Calculated properties

| crystal | space group | system | theory | remark | specific surface energy [J m⁻²] |
|---|---|---|---|---|---|
| AlGaAu$_{2}$Ca | No. 129 | (100) facet, 6.5-Å-thick slab | r²SCAN+SOC | - | 1.01 |
| Co$_{2}$La$_{3}$Si$_{2}$N$_{3}$ | No. 139 | (100) facet, 3.8-Å-thick slab | HSE06 | doubtful: it includes the strain energy of another functional's geometry | 1.43 |
| GaNiCoHf | No. 216 | (110) facet, 4.2-Å-thick slab | r²SCAN | - | 1.96 |
| Ni$_{2}$Ru$_{3}$Mo | No. 38 | (010) facet, 4.0-Å-thick slab | PET-OMat-S (machine-learned potential) | - | 2.64 |
| Cu$_{2}$Pt$_{3}$ | No. 166 | (10$\bar{1}$1) facet, 9.4-Å-thick slab | N12 | doubtful: it includes the strain energy of another functional's geometry | 2.00 |
| PdTl2F6 | P-3m1 | (10-10) surface, 10.2 Å film | LDA | - | 0.33 |
| ordered RuGe$_{0.5}$Si$_{0.5}$ | No. 225 | (110) facet, 4.2-Å-thick slab | r²SCAN+SOC | - | 1.63 |
| AuNbZr$_{2}$ | No. 123 | (110) facet, 9.7-Å-thick slab | rev-vdW-DF2 | doubtful: it includes the strain energy of another functional's geometry | 1.88 |
| ordered Mg$_{0.25}$Zn$_{0.75}$S | No. 8 | (010) facet, 7.7-Å-thick slab | r²SCAN | - | 0.51 |
| MgSeO4 | I-4 | (100) surface, 10.8 Å film | r²SCAN | - | 0.43 |
| BaCuBiSe3 | P21/m | (010) surface, 4.2 Å film | PBEsol | - | 0.42 |
| Nb$_{2}$Ti$_{3}$C$_{4}$ | No. 12 | (001) facet, 19.6-Å-thick slab | HSE06 | doubtful: it includes the strain energy of another functional's geometry | 2.61 |
| Hf5Ru4Co | P4/mmm | (110) surface, 6.8 Å film | r²SCAN | - | 2.42 |
| ordered PbSe$_{0.5}$Te$_{0.5}$ | No. 31 | (100) facet, 11.4-Å-thick slab | SevenNet-l3i5 (machine-learned potential) | - | 0.30 |
| Ca$_{5}$SrO$_{6}$ | No. 12 | (010) facet, 5.1-Å-thick slab | MACE-MPA-0 (machine-learned potential) | - | 1.60 |
| InY$_{3}$S | No. 63 | (100) facet, 5.8-Å-thick slab | HSE06 | doubtful: it includes the strain energy of another functional's geometry | 1.18 |